formula, theory, result
"BaSe(100)/Sr4P2O(001) heterointerface, lattice match 2", r2SCAN+rVV10 with HSE06 band edges, VBO (BaSe relative to Sr4P2O) -1.24 eV; CBO (BaSe relative to Sr4P2O) -0.474 eV
"orthorhombic SrZrO3(010)/tetragonal HfO2(001) stack, lattice match 2", r2SCAN+rVV10, ideal work of separation (W_sep) 1.80 J m-2; shortest nearest-neighbor distance across the interface 2.00 Å; dipole potential step across the interface -0.974 eV